unimolecular decomposition of NCl$_{3}$(g) to NCl$_{2}$(g) and Cl(g) by PBE0-D3(BJ)//ωB97X-D3(BJ) (remark: not checked against measurements) => bond cleavage energy at 0 K 1.36 eV
Ga in place of one Si atom in the top plane of the Si-terminated MnP-type RhSi(011) surface, unit cell with b < a < c by r2SCAN+rVV10 on rescaled rev-vdW-DF2 geometries (remark: the same calculation in rev-vdW-DF2 missed its lab check on pure metals) => substitutional impurity formation energy (μ_Ga set by gaseous GaH$_{3}$ minus 3/2 H$_{2}$, μ_Si by bulk solid Si) -1.38 eV, solute segregation energy (zero at the corresponding site 4.2 Å deep, negative where this site is more stable) -0.53 eV
TiN (Fm-3m), interstitial B, another low site, B next to 4 N, 1.84 Å from the nearest ideal N site by r2SCAN => Bader charge on B 1.94 e, V$_{Bader}$(B) 1.9 Å3
elementary step H$_{2}$O* + iPr-amd* → OH* + HiPr-amd* over Co(0001), HiPr-amd: N,N'-diisopropylacetamidine, iPr-amd: N,N'-diisopropylacetamidinate by r2SCAN+rVV10//rev-vdW-DF2 (remark: the same calculation in rev-vdW-DF2 missed its lab check) => E$_{TS}$ − E$_{IS}$, with the reactants adsorbed separately as the initial state 0.31 eV
pseudomorphic Co on bare TiC(100), 3 monolayers by r2SCAN+rVV10 => vacuum level relative to the Fermi level 4.20 eV, min. distance, first deposited layer to substrate carbon atoms 1.89 Å, average Bader charge of the first-layer atoms 0.05 e, abs(m$_{s}$) per atom in the topmost layer, Hirshfeld partitioning 1.96 μB, top-layer d-band center, ε$_{d}$ − E$_{F}$ -1.71 eV
amorphous In-Ga-Zn-O (In:Ga:Zn = 3:1:1), O atom (bonded to 1 In, 1 Ga and 2 Zn; to 1 In, 1 Ga and 1 Zn without the defect; 2.78 Å from the defect) at an O vacancy (charge +2; the missing O was bonded to 2 In and 2 Zn; nearest metals Zn at 2.2 Å, In at 2.4 Å, In at 2.5 Å, Zn at 2.7 Å and Ga at 3.4 Å) by r2SCAN (remark: such values missed their lab check; a learned potential made the glass) => ¹⁷O quadrupole coupling C_Q (eQV_zz/h) -2.60 MHz, electric field gradient asymmetry parameter 0.70
atomic Cl adsorbed on bare α-quartz SiO2(0001), closed by siloxane bridges, areal density of adsorbates: 0.70 nm⁻² by r2SCAN+rVV10 => q$_{ads}$ (Bader, net) -0.06 e, change in vacuum level on adsorption 0.16 eV, absolute value of the Hirshfeld magnetic moment on the adsorbate 0.90 μB
cubic CdTe, $\mathrm{Fe_{Cd}}$ by r2SCAN+rVV10 with HSE06 band edges (remark: this method missed its lab check) => most positive thermodynamically stable charge state 1 e, lower end of the stable charge-state range 0.00 e
KNbO$_{3}$ perovskite, (001) film at +1% biaxial strain, space group Amm2, pseudocubic axes a ≤ b, single domain at 0 K and fixed strain by r2SCAN+rVV10 with PBEsol's Born charges and ε∞ (remark: this method missed its lab check; functionals disagree over twofold along one direction; the cell is polar, so this may be a frozen ferroelectric's response) => directionally averaged static relative permittivity ε$_{r}$ 166, static dielectric constant perpendicular to the film 449, ε$_{a}$(0) 24.9, static dielectric constant along b 24.9, static dielectric constant along c 449
NiSi (Pnma, No. 62), random distribution of interstitial nitrogen, 12.0 for every 100 atomic sites of the perfect crystal by PBEsol (remark: a cell changed shape, which a film might not allow) => crystallographic density D$_{x}$ 5.85 g/cm^3, volume change relative to the perfect crystal with the same number of lattice sites (uncertainty at least 0.5 percentage points) 8.0 %
C14 Laves phase Ag$_{2}$K, r2SCAN-relaxed structure by r2SCAN with spin–orbit coupling + Boltzmann transport with a constant mean free path (remark: the same calculation in r2SCAN missed its lab check) => apparent carrier density 1/(e·abs(⟨R$_{H}$⟩)) at 295 K 2.98 ×10²² cm⁻³, Hall mobility μ$_{H}$ at 295 K per nanometer of mean free path 1.03 cm²/(V s)
gas-phase dissociative electron attachment e⁻ + SiMe3(OEt) → SiMe3⁻ + OEt by PBE0-D3(BJ)//ωB97X-D3(BJ) (remark: not checked against measurements; a structure keeps a stray imaginary mode) => minimum energy thermochemically required for the reaction at 0 K 4.00 eV
Ir (Fm-3m, No. 225), Mn solute substituting for Ir at the 60° dislocation with Burgers vector 1/2⟨110⟩, slip vector 1/2⟨110⟩ on (111), line sense along ⟨110⟩, one defect per 8.1 Å of dislocation length by PBEsol => shortest bond length of Mn at the dislocation core 2.54 Å, net charge of Mn at the dislocation core from Löwdin population analysis 0.39 e, Hirshfeld magnetic moment of Mn at the dislocation core 2.23 μB, core-centre distance of the minimum-energy site 6.2 Å, excess Voronoi volume of its most stable site in the clean dislocation core -1.8 %
InGaZnO$_{4}$ in a low-density amorphous state at 5.24 g/cm³, In atom (bonded to 4 O; to 5 O without the defect; 2.44 Å from the defect) at an O vacancy holding two H (charge 0; as two H on metals; the missing O was bonded to 2 In and 1 Ga; nearest metals Ga at 1.8 Å, In at 2.3 Å, In at 2.4 Å, Ga at 3.2 Å and Ga at 3.4 Å) by r2SCAN (remark: not checked against measurements; a learned potential made the glass; with the core hole its sign may differ) => initial-state In 1s core-level binding energy shift relative to the In average in the defect-free film 0.54 eV, defect-induced initial-state shift in the In 1s binding energy of the same atom 0.63 eV
CH$_{3}$CH$_{2}$OH(a) → CH$_{3}$CHOH(a) + H(a) on the Mo(110) surface with a preadsorbed bromine density of 5.3 atoms/nm², cell cross-section 1.12 nm^2 by optB88-vdW//rev-vdW-DF2 (remark: not checked against measurements; the layer rearranges into a higher form than its reference, and a lower one may exist) => reaction energy with each species adsorbed separately 0.19 eV
third activated complex of the reaction in which H$_{2}$SO$_{4}$ splits the silicon–oxygen bond of Si(OH)$_{3}$-OSi(OH)$_{3}$ (a cluster mimicking SiO$_{2}$) in aqueous solution, 3 further explicit waters, etchant at 1 mol/L, its parts already together, associative path; at this point: Si-O breaks by B3LYP-D4/C-PCM => Si-O bond distance (bond to the leaving group) 2.241 Å, imaginary-mode frequency ν$_{i}$ (magnitude) 86 cm-1
hydroxylated MgO(111) surface with 13.1 bridging OH groups per nm², C atom (in C2F3O2; bonded to 3 F and C) of the adsorbed product of the step OH* + CF3COOH → O2CCF3* + H2O, adsorbed at an areal density of 1.09/nm² by r2SCAN ΔSCF on r2SCAN+rVV10 geometries (remark: not checked against measurements; the product may have lower forms) => initial-state contribution to the C 1s core-level shift relative to C bonded to 3 F and C in gas-phase CF$_{3}$COOH -1.97 eV
aqueous cleavage of the Si-O bond of Si(OH)-O at a corner of the prism Si6O9, on the edge between its two triangles, whose other corners bear H (a cluster model of SiO2) by acid hydrolysis with H3O⁺, extra explicit waters: 3, etchant: 1 M, mechanism: associative by B3LYP-D4/C-PCM (remark: this method missed its lab check; probably too high, as the hydronium must stay beside the bond) => Gibbs free energy increase at 25 °C between the two points that define the ωB97M-V barrier 101.8 kJ mol⁻¹
reaction Ni(EtCp)2* → Ni(cyclo[C(CHCH3)CHCHCHCH])(EtCp)* + H* on Ni-terminated δ-Ni2Si(100) (axes b < a < c) precovered with 22.9 Ni per nm², cell cross-section 1.57 nm^2 by harmonic transition-state theory on rev-vdW-DF2 (remark: this method missed its lab check on clean surfaces' barriers; may be too fast, as any rise to the separated fragments isn't counted) => log10(k$_{1}$/s⁻¹), forward step, T = 200 °C 12.1, log10(k$_{1}$/s⁻¹), forward step, T = 300 °C 12.2, log10(k$_{1}$/s⁻¹), forward step, T = 400 °C 12.3, log10 of the reactive sticking probability at 300 °C 0.0
silicon (100) surface in the 2×1 reconstruction with one chlorine atom bonded to each dimer atom, N atom (bonded to H and 2 C) of intact adsorbed imidazole, adsorbed at an areal density of 0.85/nm² by r2SCAN ΔSCF on r2SCAN+rVV10 geometries (remark: not checked against measurements; a bond of the surface opens) => initial-state part of the N 1s shift (relative to N bonded to H and 2 C in gaseous imidazole) 2.57 eV
c-BAs, $\mathrm{V_{B}}$, minimum-energy configuration at every charge state by DD-r2SCAN (remark: the spin is unsure; not checked against measurements) => ε(2-/-) − E$_{v}$ 1.17 eV, pressure derivative of the (-1/-2) level position above the valence-band maximum 0 meV/GPa, pressure dependence of the (-1/-2) level depth below E$_{C}$, d(E$_{C}$ − E$_{T}$)/dP -7 meV/GPa
HF$_{2}$⁻-mediated Ge–O bond scission in the GeO$_{2}$ model cluster Ge(OH)F$_{2}$-OGe(OH)$_{3}$ in water, extra explicit waters: 3, etchant: 1 M, mechanism: associative by ωB97M-V/C-PCM//B3LYP-D4 (remark: this method missed its lab check) => G(INT3, adduct) − G(separated reactants) at 25 °C -58.7 kJ mol⁻¹, free energy of the Ge–O bond-breaking transition state TS4 relative to the isolated reactants at 25 °C -37.7 kJ mol⁻¹, product-complex free energy at 25 °C, referenced to the free reactants -62.9 kJ mol⁻¹
free pair of neutral sulfur and rhenium atoms, lowest electronic state obtained, classical binary collision, repulsive part of the potential only, energy in the centre-of-mass frame by scalar-relativistic Hartree-Fock (remark: not checked against measurements) => momentum-transfer cross section at 100 eV 4.14 Å², momentum-transfer cross section at 300 eV 2.55 Å², momentum-transfer cross section at 1000 eV 1.35 Å², momentum-transfer cross section at 3000 eV 0.690 Å²
Sn$_{2}$Zn$_{2}$Ba (P4/nmm, No. 129), r2SCAN-relaxed structure by PBEsol + Boltzmann transport with a constant mean free path (remark: the same calculation in r2SCAN missed its lab check; may not be converged; so anisotropic that a polycrystal's value can lie far from the mean) => initial slope dρ_H/dB of the ordinary Hall resistivity for B ∥ a at 295 K (negative if electron-like) 9.54 ×10⁻¹⁰ m³/C, ordinary weak-field Hall coefficient at 295 K with the field along the c axis (negative for electron-like carriers) 2.65 ×10⁻¹⁰ m³/C, direction-averaged ordinary low-field Hall coefficient R$_{H}$ at 295 K (negative for electrons) 7.24 ×10⁻¹⁰ m³/C